DFT results

Crystal & Case & Functional & Remark & Result \\
\hline
CsCl-type TbMg (111) on a SnSe (100) (Pnma) substrate & - & r²SCAN+rVV10 & - & shortest interatomic distance across the interface 2.76 angstrom; interface dipole -1.06 eV \\
NiSi₀.₅Ge₀.₅(010) contact on Si₀.₅Ge₀.₅(001) with Sb at the Ge or Si site of the interface & 1.62×10¹⁴ per cm² & r2SCAN & an idealized interface; this method failed its lab check & energy with respect to the main interfacial site when replacing silicon in the first atomic layer of Si₀.₅Ge₀.₅ 0.23 eV; energy with respect to the main interfacial site when replacing germanium in the first atomic layer of Si₀.₅Ge₀.₅ 0.00 eV; energy at the Ge site in bulk NiSi₀.₅Ge₀.₅ relative to the main interface site 0.55 eV \\
H-phase Ti₂AlN (0001)/orthorhombic GeAsSe (001) contact & - & r²SCAN+rVV10 with HSE06 band edges & this method failed a lab check: a barrier's change between two metals on one substrate & barrier height ΦBn 1.18 eV; barrier height ΦBp 1.10 eV \\
Cr (110)/CaF₂ (110) (fluorite type) interface & - & r²SCAN+rVV10 with HSE06 band edges & - & barrier height ΦBn 3.26 eV \\